With r²SCAN, we obtain for the (101) surface of CaCo2As2 (I4/mmm) (7.5 Å film) a DOS within ~0.2 eV of EF of 0.740 states/eV per atom, a degree of spin polarisation around EF of -1.76 % and a largest single-site spin moment (m_max) of 1.170 Bohr magnetons.

With GGA-PBEsol, we obtain for trigonal PdPtTe2 (P-3m1, #164) a DOS within ~0.2 eV of EF of 0.514 states/eV per atom, a Hill shear modulus of 22.53 GPa, a Young's modulus E in the Hill approximation of 63.77 GPa, an elastic stiffness coefficient c11 of 160.1 GPa, an elastic stiffness coefficient c12 of 121.2 GPa and an elastic stiffness coefficient c13 of 95.27 GPa.

With GGA-PBEsol, we obtain for the L12 MnPt3(111) surface (Pm-3m, #221) (8.9 Å thick film) (remark: doubtful) a DOS within ~0.2 eV of EF of 0.989 states/eV per atom.

Calculations on orthorhombic RuCoCuAl3 (Amm2, #38) with GGA-PBEsol yield a DOS within ~0.2 eV of EF of 0.452 states/eV per atom, a degree of spin polarisation around EF of -7.89 % and a largest single-site spin moment (m_max) of 0.378 Bohr magnetons.

With r²SCAN, we obtain for the hexagonal Ta2NbP3(10-10) surface (P-62m, #189) (4.9 Å thick film) a DOS within ~0.2 eV of EF of 0.759 states/eV per atom.

Calculations on the tetragonal ordered Zr0.5Ti0.5N(110) surface (P4/mmm, #123) (8.8 Å thick film) with GGA-PBEsol yield a DOS within ~0.2 eV of EF of 0.482 states/eV per atom.

With r²SCAN, we obtain for the rhombohedral TiMoC2(11-20) surface (R-3m, #166) (4.5 Å thick film) a DOS within ~0.2 eV of EF of 0.371 states/eV per atom.

With optB88-vdW, we obtain for a (001) film of Ta2VC3 (about 14 Å thick ({110} on the underlying cubic axes), with Hf for the outermost Ta) a DOS within ~0.2 eV of EF of 0.475 states/eV per atom.

With r²SCAN, we obtain for an atomically thin sheet of trigonal VSe2 (P-3m1, #164) (2L) (remark: not the ground state) a DOS within ~0.2 eV of EF of 0.432 states/eV per atom, a degree of spin polarisation around EF of 43.62 % and a largest single-site spin moment (m_max) of 1.183 Bohr magnetons.

Calculations on the tetragonal WNi(110) surface (P4/mmm, #123) (11.3 Å thick film) with LDA yield a DOS within ~0.2 eV of EF of 0.921 states/eV per atom.

With r²SCAN, we obtain for the orthorhombic WMo2(100) surface (Fmmm, #69) (4.7 Å thick film) a DOS within ~0.2 eV of EF of 1.340 states/eV per atom.

With GGA-PBE, we obtain for a (010)-oriented film of FeNiB (~8 Å thick ({100} of the parent tetragonal lattice), outermost Fe replaced by Pd) a DOS within ~0.2 eV of EF of 0.677 states/eV per atom, a degree of spin polarisation around EF of -27.68 % and a largest single-site spin moment (m_max) of 1.794 Bohr magnetons.